Co₂Fe₅NiPt₂ (P4/mmm), uniaxially strained by +1% along [110]; r²SCAN; density of states N(E) averaged over approximately EF ± 0.2 eV 0.607 states/eV per atom; degree of spin polarisation around EF -56.79 %; maximum atom-resolved spin moment 3.090 Bohr magnetons